Calculated properties

## 1T-platinum(IV) sulfide, Ga_Pt center, 1 in 9
OFR2 results
remark: doubtful: it includes the strain energy of another functional's geometry
substitutional energy: 0.02 eV

## GeS3Se5Sn3 [P3m1, no. 156], In_Sn center (site 2 of 3), 1 in 12
r²SCAN+rVV10 results
substitutional energy: 0.36 eV

## Al5NbRh4(110) surface [P4/mmm, no. 123], 6.3 Å film
HISS results
remark: doubtful: it includes the strain energy of another functional's geometry
surface energy: 2.24 J/m²

## Li5AgCu [Imm2]
HSE06 results
atomic volume: 16.3 Å^3/atom